Computed values

Task: estimate the B2GP-PLYP-D3(BJ)//ωB97X-D3(BJ) result for the gas-phase dissociative electron attachment e⁻ + PbH4 → PbH3⁻ + H (remark: not checked against measurements).
Answer: thermochemical threshold energy at 0 K 0.58 eV

Q: What does PBE0-D3(BJ)//ωB97X-D3(BJ) give for the gas-phase dissociative ionization e⁻ + ZnMe(iBu) → ZnMe⁺ + iBu + 2 e⁻ (remark: not checked against measurements)?
A: The thermochemical threshold energy at 0 K is 10.15 eV.

Task: estimate the PBE0-D3(BJ)//ωB97X-D3(BJ) result for the gas-phase ion-pair formation e⁻ + Zr(NEtMe)4 → Zr(NEtMe)3⁺ (rearranged) + NEtMe⁻ + e⁻ (remark: not checked against measurements).
Answer: thermochemical threshold energy at 0 K 7.89 eV

Q: What does B2GP-PLYP-D3(BJ)//ωB97X-D3(BJ) give for H atom elimination from SnH2I upon gas-phase electron capture to leave the SnHI⁻ anion (remark: not checked against measurements)?
A: The thermochemical threshold energy at 0 K is -0.04 eV.

Task: estimate the B2GP-PLYP-D3(BJ)//ωB97X-D3(BJ) result for the gas-phase dissociative ionization e⁻ + SiMe3(OCH2CF3) → SiMe3⁺ + OCH2CF3 + 2 e⁻ (remark: not checked against measurements).
Answer: thermochemical threshold energy at 0 K 11.31 eV

Task: estimate the B2GP-PLYP-D3(BJ)//ωB97X-D3(BJ) result for electron-impact cracking of V(O)H2 gas to V(O)H⁺ + H + 2e⁻ (remark: not checked against measurements).
Answer: thermochemical threshold energy at 0 K 10.42 eV

Task: estimate the B2GP-PLYP-D3(BJ)//ωB97X-D3(BJ) result for the gas-phase ion-pair formation e⁻ + YBr2(NH2) → YBr2⁺ + NH2⁻ + e⁻ (remark: not checked against measurements).
Answer: thermochemical threshold energy at 0 K 10.17 eV

Q: What does ωB97M-V//ωB97X-D3(BJ) give for the gas-phase dissociative electron attachment e⁻ + AlMe2(OiPr) → AlMe2 + OiPr⁻ (remark: not checked against measurements)?
A: The thermochemical threshold energy at 0 K is 3.41 eV.

Q: What does B2GP-PLYP-D3(BJ)//ωB97X-D3(BJ) give for the gas-phase dissociative ionization e⁻ + Ga(CH2tBu)Cl2 → Ga(CH2tBu)Cl⁺ + Cl + 2 e⁻ (remark: not checked against measurements)?
A: The thermochemical threshold energy at 0 K is 10.87 eV.

Task: estimate the PBE0-D3(BJ)//ωB97X-D3(BJ) result for the gas-phase dissociative electron attachment e⁻ + GeH2Ph → GeHPh + H⁻ (remark: not checked against measurements).
Answer: thermochemical threshold energy at 0 K 1.72 eV

Task: estimate the B2GP-PLYP-D3(BJ)//ωB97X-D3(BJ) result for the gas-phase dipolar dissociation e⁻ + Ni(OAc) → Ni⁺ + OAc⁻ + e⁻ (remark: not checked against measurements).
Answer: thermochemical threshold energy at 0 K 8.45 eV

Task: estimate the B2GP-PLYP-D3(BJ)//ωB97X-D3(BJ) result for electron-impact cracking of SiHFBr2 gas to SiFBr2⁺ + H + 2e⁻ (remark: not checked against measurements).
Answer: thermochemical threshold energy at 0 K 11.68 eV

Q: What does ωB97M-V//ωB97X-D3(BJ) give for the gas-phase ion-pair formation e⁻ + nPrSH → C2H5⁺ + CH2SH⁻ + e⁻ (parent molecule: 1-propanethiol) (remark: not checked against measurements)?
A: The thermochemical threshold energy at 0 K is 10.93 eV.

Q: What does ωB97M-V//ωB97X-D3(BJ) give for the gas-phase dissociative electron attachment e⁻ + HfMeCl2 → HfCl2 + CH3⁻ (remark: not checked against measurements)?
A: The thermochemical threshold energy at 0 K is 2.98 eV.

Task: estimate the PBE0-D3(BJ)//ωB97X-D3(BJ) result for the gas-phase electron-impact dissociative ionization MoCl3Br2 + e⁻ → Br⁺ + MoCl3Br + 2e⁻ (remark: not checked against measurements).
Answer: thermochemical threshold energy at 0 K 13.02 eV

Task: estimate the PBE0-D3(BJ)//ωB97X-D3(BJ) result for the gas-phase dissociative ionization e⁻ + GaH3(py) → GaH3 + pyridine⁺ + 2 e⁻ (py: pyridine) (remark: not checked against measurements).
Answer: thermochemical threshold energy at 0 K 9.90 eV